Calculated properties

compound	space group	system	theory	remark	ΔE<sub>seg</sub> (site adjacent to the fault plane, nearest position, negative = segregation favored) [eV]	ΔE<sub>seg</sub> (most favorable site near the fault, negative = segregation favored) [eV]
Ru	P6<sub>3</sub>/mmc, No. 194	Ru-site Re at the energy barrier top for 1/3[-12-10] shear on (10-10)	RPBE on r2SCAN geometries	not checked against measurements; the reference site may not be converged	0.010	-0.067
GaN	F-43m, No. 216	As_Ga at the (111) intrinsic stacking fault, q = 0	HSE06 on r2SCAN geometries	not checked against measurements; a lower structure may be missing	-0.174	-0.231